[r2SCAN] NiRh₃O₈ (Fmmm, #69): bulk modulus = 237 GPa
[r2SCAN] ScCo₃B (Pm3̄m, #221): bulk modulus = 165 GPa
[PBEsol] Rh8H7 (Fm-3m): bulk modulus = 263 GPa
[r2SCAN] Zr3Pb2B4 (P-6m2): bulk modulus = 102 GPa
[r2SCAN+rVV10] chalcopyrite InGaSb₂: bulk modulus = 51 GPa
[r2SCAN] V3Re4N5 (P-6m2): bulk modulus = 392 GPa
[r2SCAN+rVV10] Ca₅YWO₅NF₆ (P1, #1): bulk modulus = 102 GPa
[r2SCAN] Ca₃CdO₄ (Cmmm, #65): bulk modulus = 123 GPa